| compound | symmetry | system | method | remark | result |
|---|---|---|---|---|---|
| SnGe3C2 | Cm, monoclinic | at 8 GPa | HSE06 hybrid DFT | - | near-Fermi-level density of states (DOS, window half-width ≈ 0.2 eV) 0.230 states/eV per atom |
| Nb2Ru | P-3m1, trigonal | at 8 GPa | DFT-LDA | - | near-Fermi-level density of states (DOS, window half-width ≈ 0.2 eV) 0.488 states/eV per atom |
| PdAlF6 | C2/m, monoclinic | - | DFT-LDA | - | near-Fermi-level density of states (DOS, window half-width ≈ 0.2 eV) 0.731 states/eV per atom |
| CuAuSn | I4/mmm | +1% biaxial strain in the (001) plane | DFT-LDA | - | near-Fermi-level density of states (DOS, window half-width ≈ 0.2 eV) 0.306 states/eV per atom |
| SrAu2AlSn | Imm2, orthorhombic | - | PBEsol+D3 | - | near-Fermi-level density of states (DOS, window half-width ≈ 0.2 eV) 0.484 states/eV per atom |
| Zn2GaAl | C2/m, monoclinic | - | rMS-RPBEl | - | near-Fermi-level density of states (DOS, window half-width ≈ 0.2 eV) 0.310 states/eV per atom; Fermi velocity averaged over the Fermi surface 13.47 10⁵ m/s |
| NbVAu2 | P4/mmm, tetragonal | -1.5% biaxial strain in the (110) plane | r2SCAN meta-GGA | - | near-Fermi-level density of states (DOS, window half-width ≈ 0.2 eV) 1.015 states/eV per atom; Fermi velocity averaged over the Fermi surface 3.357 10⁵ m/s; energy relative to the unstrained structure 4.761 meV per atom; mean in-plane stress (negative in compression) -3.902 GPa |
| A15 V3Sn | Pm-3n | +1% biaxial strain in the (001) plane, other dimensions held | DFT-LDA | - | near-Fermi-level density of states (DOS, window half-width ≈ 0.2 eV) 1.596 states/eV per atom; energy relative to the unstrained structure 2.825 meV per atom; mean in-plane stress (negative in compression) 3.438 GPa |
| Hf3SiC | Cmcm | - | HSE06 hybrid DFT | - | near-Fermi-level density of states (DOS, window half-width ≈ 0.2 eV) 0.387 states/eV per atom |
| SnWS4 | P-6m2 | - | rVV10 | - | near-Fermi-level density of states (DOS, window half-width ≈ 0.2 eV) 0.102 states/eV per atom |
| Hf2RuCu | Fm-3m, cubic | +0.8% uniaxial strain along [110] | optB88-vdW | - | near-Fermi-level density of states (DOS, window half-width ≈ 0.2 eV) 0.760 states/eV per atom; Fermi velocity averaged over the Fermi surface 3.742 10⁵ m/s |
| TaZr2S6 | P-3m1, trigonal | - | HSE06+D3(BJ) | - | near-Fermi-level density of states (DOS, window half-width ≈ 0.2 eV) 0.244 states/eV per atom |
| PdIn | R-3m | - | AM05 | - | near-Fermi-level density of states (DOS, window half-width ≈ 0.2 eV) 0.395 states/eV per atom; Fermi velocity averaged over the Fermi surface 8.166 10⁵ m/s; ħω_p (directional average) 6.946 eV; free-carrier plasma energy in the ab plane 6.174 eV; unscreened plasma frequency along c 8.276 eV; orientationally averaged ρλ figure of merit 10.25 10⁻¹⁶ Ω m² |
| HfZr3Ga2 | Fmm2, orthorhombic | - | r2SCAN meta-GGA | - | near-Fermi-level density of states (DOS, window half-width ≈ 0.2 eV) 0.902 states/eV per atom; ħω_p (directional average) 3.976 eV; orientationally averaged ρλ figure of merit 12.74 10⁻¹⁶ Ω m² |
| MnPd5 | P-62m, hexagonal | +6.75% shear strain between [1-100] and [11-20] | LDA (VWN) | not the ground state | near-Fermi-level density of states (DOS, window half-width ≈ 0.2 eV) 1.261 states/eV per atom; electron spin polarization in an energy window around E_F 23.74 %; largest atomic spin magnetic moment 3.760 Bohr magnetons |
| Mo2Ag2Cu | I4mm, tetragonal | - | HSE06 hybrid DFT | - | near-Fermi-level density of states (DOS, window half-width ≈ 0.2 eV) 0.553 states/eV per atom |